Compound & System & Functional & Remark & C_Q (e²qQ/h) of ⁷¹Ga [MHz] \\
\hline
a-InGaZnO$_4$ obtained at a quenching rate of 3 K ps⁻¹ & Ga atom (bonded to 5 O at 1.83 to 2.31 Å), defect-free, melt-quenched sample 1 & r2SCAN with semicore states & such values missed their lab check; a learned potential made the glass & 17.1 \\